Compound, System, Theory, Remark, Closest H···H contact between the adsorbed molecule and the surface [angstrom], Bader charge of the adsorbate [e]
"β-Si3N4(0001) with 6.0 OH and 6.0 NH per nm², carrying the product of O-H* + MoOF4 → O-MoOF3* + HF", "H2 adsorbed, slab cell with a surface area of 1.50 nm²", r2SCAN+rVV10, the precursor's own reaction is doubtful; the slab has a lower form, 2.08, 0.01